First-principles data

formula	space group	case	theory	result
hexagonal Co2Ge	No. 194	-	PBE	density of states within about 0.2 eV of the Fermi level 1.112 states/eV per atom
ordered Hf0.5Zr0.5B	No. 123	lattice fixed to that of HfZrC2	r2SCAN	density of states within about 0.2 eV of the Fermi level 0.478 states/eV per atom; mean Fermi velocity 7.413 10⁵ m/s
Li4AgAlSn2	C2/m	-	PBE	density of states within about 0.2 eV of the Fermi level 0.249 states/eV per atom
B2 AuCd	No. 221	-	PBEsol	density of states within about 0.2 eV of the Fermi level 0.248 states/eV per atom; mean Fermi velocity 15.30 10⁵ m/s